First-principles data

At the DFT-r2SCAN level, NbHfSi$_{4}$C$_{6}$ (Cm) shows a mass density of 5.349 g/cm³, a mean nearest-neighbour distance of 1.927 angstrom, an a of 5.550 angstrom, a unit-cell parameter b of 9.796 angstrom, a c-axis length of 5.543 angstrom and a conventional unit cell angle β of 110.1 degrees.
At the DFT-HSE06 level, Au$_{4}$LuLa$_{3}$O$_{4}$ (I4mm) shows a single-crystal elastic constant C11 of 148.0 GPa, a single-crystal elastic constant C12 of 40.21 GPa, a single-crystal elastic constant C13 of 57.05 GPa, a single-crystal elastic constant C33 of 112.6 GPa and a single-crystal elastic constant C44 of -3.00 GPa.
According to DFT-PBEsol, InTi (Pmma) has a volume per atom of 18.6 Å3/atom.
At the DFT-PBEsol level, Cu$_{3}$Pd$_{4}$ (R3) shows a volume per atom of 13.3 Å3/atom.